Calculations on As5Cd2Th7 (Cmmm, #65) with r2SCAN yield a theoretical bandgap of 0.00 eV. With r2SCAN, we obtain for La2Fe3Sn5 (C2/m) a theoretical bandgap of 0.00 eV.